Computed values

Formula  Symmetry  System  Theory  Remark  Result
Mg4Y3Cu2  -  (001)-oriented slab, ≈8-Å-thick layer, indices in the ordered crystal's lattice basis  WC  -  workfunction 2.41 eV
Ba3Cd4Au4  Immm  -  DFT (r2SCAN)  -  cell volume per atom 27.3 Å³ per atom
CaPt3Al2  P6/mmm  -  DFT-PBEsol  -  c44 70.10 GPa; Poisson's ratio νH in the Hill approximation 0.276; longitudinal wave velocity of the polycrystalline aggregate 4.833 km s⁻¹; S-wave velocity of the polycrystalline material 2.689 km s⁻¹; elastic-constant Debye temperature TD 344.0 K
orthorhombic TaMoSe4  #51  2D sheet, 1L nanosheet  HISS  -  workfunction 5.79 eV
Ba3Mg3Au6ZnCd2  C2  -  DFT-PBEsol  -  N(E) within ~0.4 eV of EF 0.478 states/eV per atom; energy relative to the composition-weighted average of BaMgAu2Zn and BaMgAu2Cd in their C2 forms 5.378 meV per atom
monoclinic Mg2Zn2S3Se  #6  neutral point defect Va_S (site 3 of 3), supercell size: 32 atoms, reference: pure elements  DFT-PBEsol  -  defect formation energy 3.73 eV
Au6Ag2Zn3  C2/m  -  HISS  -  N(E) within ~0.4 eV of EF 0.212 states/eV per atom
rhombohedral Sb2Se2Te  #160  point defect Cu_Sb (next to 3 Se and 3 Te), 1 in every 14 substituted  r²SCAN+rVV10  -  energy of substitution 1.02 eV
rutile vanadium(IV) oxide  -  point defect Ti_V, 1 in every 8 substituted  DFT (r2SCAN)  -  a-axis lattice constant 4.545 angstrom; c-axis length 2.853 angstrom; average distance from the dopant site to its 6 nearest neighbors 1.955 angstrom; volumetric strain based on volume per atom 1.014 %
rhombohedral IrRh2CoAl4(10-10) surface  #166  6.0 Å thick layer  DFT (r2SCAN)  -  calculated band-gap energy 0.00 eV
monoclinic HfPtS4  #12  2D sheet, thickness of 2 layers  DFT (LDA)  -  calculated direct band gap 1.014 eV
trigonal Zr2TiNb3N6  #156  point defect C_N (site 3 of 6), 1 in every 24 substituted  hybrid DFT (HSE06)  -  N(E) within ~0.4 eV of EF 0.274 states/eV per atom
trigonal Mg3Cd2ZnS6  #156  neutral point defect Va_Zn, supercell size: 48 atoms, reference: pure elements  DFT-PBEsol  -  defect formation energy 4.20 eV
tetragonal Zr2TiGe2  #127  -  PET-MAD-S 1.6 (machine-learned potential)  -  cell volume per atom 18.5 Å³ per atom
Fe4CoGa2  R-3m  -  PBEsol+DMFT  -  max. long-lived d moment (PM state) 1.921 Bohr magnetons; largest instantaneous d-shell magnetic moment 2.387 Bohr magnetons
Al3B2As5  I-4m2  -  DFT-PBEsol  -  calculated maximum gap around the Fermi energy 0.417 eV; calculated energy gap between occupied and unoccupied states 0.417 eV
rhombohedral InAl7As8  #160  point defect Ga_Al (site 2 of 7), 1 in every 21 substituted  PET-MAD-S 1.6 (machine-learned potential)  -  energy of substitution 0.36 eV
Y4CuSeS2  P2/m  P substituting for Se, 1 in 4  DFT (r2SCAN)  -  N(E) within ~0.4 eV of EF 0.503 states/eV per atom
ZrSnPtSe6  Cm  -  r²SCAN+rVV10  -  mean nearest-neighbour (NN) distance of selenium for a coordination number of 3 2.650 angstrom
Sc2AsTe  P63/mmc  (11-20) surface, 7.8 Å film  HSE12  doubtful: it includes the strain energy of another functional's geometry  specific surface energy 1.10 J/m2
CaLa5  P4/mmm  Zr substituting for Ca, 1 in 4  hybrid DFT (HSE06)  -  energy of substitution 1.09 eV
monoclinic SrY2F8(001) surface  #5  5.1 Å thick layer  DFT-PBEsol  -  calculated direct band gap 6.788 eV
orthorhombic Mg2Cd4SeTe5  #25  neutral point defect Va_Te (site 2 of 5), supercell size: 24 atoms, reference: pure elements  SevenNet-l3i5 (machine-learned potential)  -  defect formation energy 2.85 eV
orthorhombic ZrPdSi  #62  point defect Nb_Zr, 1 in every 8 substituted  WC  doubtful: it includes the strain energy of another functional's geometry  energy of substitution 1.05 eV